ZnInVCl$_{6}$ [#5]
functional: r2SCAN+U+rVV10
formation energy: -1.30 eV per atom